{"compound": "amorphous Ga-Zn oxide (Ga:Zn = 5:1)", "system": "O atom (neighbours Ga at 1.81 Å (which has 3 O), Ga at 1.88 Å (4 O), Ga at 1.97 Å (5 O); 1.94 Å from the defect) at an O vacancy (charge +1; the missing O was bonded to 3 Ga; nearest metals Ga at 1.7 Å, Ga at 1.7 Å, Ga at 1.9 Å, Ga at 3.2 Å and Zn at 3.3 Å)", "method": "HSE06 on r2SCAN geometries", "remark": "not checked against measurements; a learned potential made the glass; this form is never the stable one in HSE06", "isotropic ¹⁷O hyperfine coupling [MHz]": -42.1, "principal ¹⁷O hyperfine value (smallest in size) [MHz]": -25.8, "principal ¹⁷O hyperfine value (middle in size) [MHz]": -26.4, "principal ¹⁷O hyperfine value (largest in size) [MHz]": -74.0}
{"compound": "H at an interstitial site in amorphous In-Ga-Zn oxide (In:Ga:Zn = 3:1:2 at. ratio)", "system": "168-atom sample no. 4", "method": "HISS", "remark": "a learned potential made the glass; not checked against measurements", "transition level below conduction band (+1/-1, between each charge's most stable site, counting only the hydride at -1) [eV]": -0.70, "transition level below conduction band (+1/-1, between each charge's most stable site) [eV]": -0.37}
{"compound": "4H-SiC", "space_group": "P6_3mc, no. 186", "system": "S-for-C substitution, in its lowest form at each charge", "method": "HSE06", "remark": "not checked against measurements", "transition level above the valence band top at a hydrostatic volume change of -1.5% (+1/0) [eV]": 2.755, "transition level above the valence band top at a hydrostatic volume change of +1.5% (+1/0) [eV]": 2.712, "transition level above the valence band top at -2% biaxial strain in the (001) plane (+1/0) [eV]": 2.711, "transition level above the valence band top at +2% biaxial strain in the (001) plane (+1/0) [eV]": 2.552, "transition level above the valence band top at -1% strain under uniaxial stress along [100] in the most favourable orientation (+1/0) [eV]": 2.661, "transition level above the valence band top at +1% strain under uniaxial stress along [100] in the most favourable orientation (+1/0) [eV]": 2.672}
{"compound": "methylated silica glass (SiCOH) with equal numbers of methyl groups and Si atoms (simulation cell Si22C22O33H66)", "system": "reaction Si-O + HF → Si-F + H-O of one molecule with one Si-O bond, at one 1.63 Å bond picked for a low product, with the attacked Si bonded to 3 O and 1 C, and the leaving O to 2 Si at an angle of 135° to the bond, at the transition state", "method": "r2SCAN+rVV10", "remark": "the glass is a bond-switching model", "Bader charge of the attacked Si [e]": 3.13, "Bader charge of the leaving O [e]": -1.56, "Bader charge of the molecule's F [e]": -0.83, "Bader charge of the transferred H [e]": 0.69}